DFT results

| formula | case | theory | remark | result |
|---|---|---|---|---|
| Ge vacancy near the SiO2/strained Si0.75Ge0.25(110) interface (in-plane lattice parameter of Si) | Si0.75Ge0.25 side of interface 1, depth 2.8 Å, 4 Si first neighbours | TASK | one site in one model; includes a wider rearrangement of the stack; not converged with the cell's size; the same calculation in HSE06 missed its lab check | thermodynamic charge-state transition energy (0/-1) from the valence band top of Si0.75Ge0.25 0.36 eV |
| B substituting for Ga at the 180° domain wall on (11-20) in wurtzite GaN | armchair polarity-inversion boundary, defect charge 0, one per 114 Å² of interface, migration without kinks or bulging | r2SCAN+rVV10 | not checked against measurements | energy barrier for the DW to step through the point defect, easy direction of motion 2.245 eV; E_a for the wall step through the defect, harder direction 2.245 eV; overall migration barrier of the domain wall past the defect in the easier direction 2.519 eV; highest overall energy barrier for domain-wall motion past the defect in the harder direction 2.519 eV; barrier to domain-wall motion in the defect-free reference, same wall area 2.263 eV |
| Ti replacing Hf in the Mo(110)/m-HfO2(010)/Mo(110) MIM stack | 2.6 Å from the outermost atomic plane of the electrode at interface 1, coordinated by 1 Mo and 5 O, 9.4×10¹³ cm⁻² | LAK | one site in one model; only its sign was checked against measurements | shift of the metal/oxide barrier for electrons (positive toward higher effective work function) 0.08 eV |
| MgZnO2 (Pmc21) with F on 6.25% of the O sites (2.6×10²¹ cm⁻³) | ordered alloy, periodic array of neutral dopants, site beside 2 Mg and 2 Zn, at the undoped r2SCAN lattice, site symmetry m, no spin-orbit coupling | LAK on r2SCAN geometries | not checked against measurements; another form is close in energy, and other methods may prefer it | energy shift upon doping of the lowest component of the split valence band maximum -0.472 eV; weight of the lowest split VBM level in the spectral function 10 %; doping-induced shift of the second-lowest sublevel of the split valence band edge -0.071 eV; spectral weight of the second-lowest sublevel of the split valence band edge 76 % |
| reaction N2H4* → 2 NH2* on Ru(10-15) precovered with 1.8 PhEt per nm² | 1.69 nm² cell, PhEt: ethylbenzene | rev-vdW-DF2 | - | transition-state N–N bond length for the bond being broken 1.78 Å; ν_imag of the transition state (magnitude, slab frozen) 488 cm-1; net Bader charge of the adsorbate at the transition state -0.09 e; zero-point energy contribution to the forward activation barrier -0.10 eV |
| a-SiO2 (4.1 OH/nm²) | band of the bend of OH bonded to Si (the 2nd highest in wavenumber of 3 such; one mode per cell) at the reacting site before the step O-H* + SiMe3(NC4H8) → O-SiMe2(NC4H8)* + CH4, in-plane cell area of 1.5 nm² | rev-vdW-DF2 | such values missed their lab check in r2SCAN+rVV10; one small patch, and a learned potential made the glass | harmonic frequency 911 cm-1 |
| amorphous phase of In-Ga-Zn-O with 2:1:1 cation stoichiometry | O atom (bonded to 2 In and 1 Ga; 3.47 Å from the defect) at an O vacancy holding two H (charge 0; as two H on metals; the missing O was bonded to 3 In; nearest metals In at 1.9 Å, In at 2.1 Å, In at 2.3 Å, In at 3.1 Å and Ga at 3.4 Å) | r²SCAN | not checked against measurements; a learned potential made the glass; with the core hole its sign may differ | initial-state ΔBE(O 1s) vs. the O mean in the defect-free film -0.16 eV; defect-induced initial-state shift in the O 1s binding energy of the same atom 0.04 eV |
| NH3-assisted hydrolysis of the Ge–Si bond in the SiGe cluster model Ge(SiH3)2(OH)-SiH3 in aqueous solution | 3 additional explicit water molecules, 1 M etchant, associative mechanism | LC-ωPBE-D3(BJ)/SMD//B3LYP-D4 | this method missed its lab check; no saddle was found, so a constrained structure stands in for it | G(TS2) − G(separated reactants) for the Ge–Si bond-breaking step at 25 °C 129.4 kJ/mol |
| Ga2Se2Te quintuple layer of α-In2Se3 type (Se-Ga-Te-Ga-Se from the top) | in a form that is polar, but stacked as AbBaC, on its own relaxed lattice | r2SCAN+rVV10 | not checked against measurements; rough, as the gap is nearly or fully closed; the gap closes away from the polar form, so it's sensitive to the k-mesh; the polar form is unstable | E − E_polar -1.17 meV per 5-atom cell |
| Ti diffusion along the coincidence interface of Ru(0001) with Ti-terminated TiN(111) | matched at 16:13 surface cells, rotated by 13.9°, TiN strained by 0.3% and 0.3% | r²SCAN | this method missed its lab check; an idealized interface | Q ∥ [2-1-10] (incl. any defect formation) 4.12 eV; Q ∥ [01-10] (incl. any defect formation) 4.12 eV; activation energy in the easiest direction minus the bulk value -0.94 eV; activation enthalpy of s·δ·D_gb relative to volume diffusion, lowest-energy direction -1.14 eV |
| aminated monoclinic HfO2(001) with 3.8 × 10¹⁴ cm⁻² bridging NH2 and 3.8 × 10¹⁴ cm⁻² bridging OH | C atom (bonded to 3 H and C; C-C 1.50 Å) of intact adsorbed acetylacetone (enol), adsorbed at an areal density of 0.95/nm² | PBEsol ΔSCF on r2SCAN+rVV10 geometries | not checked against measurements; the surface is metastable, as it has a lower form; at best metastable, as a reacted form is lower | ΔBE(C 1s) vs. C bonded to 3 H and C in Hacac(g) (heavy neighbor at 1.50 Å) -0.71 eV |
| bare Ir(111) | ordered monolayer of the thiol C11H22S (R-SH → RS* + ½ H2, R = undec-10-enyl), 4.49 molecules per nm², 2 per cell | rev-vdW-DF2 | this kind of calculation missed its lab check; such tilts were far too large | average tail tilt angle from the surface normal 38.5 deg |